Calculated properties

| Crystal | Space group | System | Method | Electron affinity [eV] |
|---|---|---|---|---|
| rhombohedral LiSbO3 | R-3c | (11-20) face, 10.4 Å thin film | DFT (LDA) | 6.42 |
| cubic Fr2Se | Fm-3m | (110) face, 6.0 Å thin film | HSEsol | 1.36 |
| tetragonal Ga2In2BAs5 | I-4m2 | (100) face, 7.9 Å thin film | TASK | 3.97 |
| hexagonal HfK2H6 | P-62m | (10-10) face, 10.9 Å thin film | hybrid DFT (HSE06) | 0.58 |